Calculations on RbCsSe2 (Pmc21) with PET-OMAD-S+D3(BJ) (machine-learned potential) yield a mean atomic volume of 31.6 Å^3/atom. With PET-MAD-S 1.6 (machine-learned potential), we obtain for Cd5Se4Te (I4/mmm) a mean atomic volume of 24.1 Å^3/atom. Calculations on Gd2B (R-3m) with r2SCAN meta-GGA yield a mean atomic volume of 25.4 Å^3/atom. Calculations on Sn2Cu2Ag (P-6m2) with r2SCAN+rVV10 yield a mean atomic volume of 19.1 Å^3/atom.